First-principles data

| Formula | Case | Theory | Remark | Transition-state Bader charge of the reacting Si atom [e] | Transition-state Bader charge of the reacting C atom [e] | Transition-state Bader charge of the reacting Mo atom [e] | Transition-state Bader charge of the reacting Cl atom [e] |
|---|---|---|---|---|---|---|---|
| amorphous SiO2 with 4.1 Si-CH3 per nm² | reaction MoCl5 → MoCl4(CH3)* + Cl* (in which the surface's Si-C bond parts, with what it took from the surface in brackets), 1.45 nm² cell | r²SCAN+rVV10 | one patch of a glass that a learned potential made; the slab may have a lower form | 3.03 | -0.41 | 2.05 | -0.59 |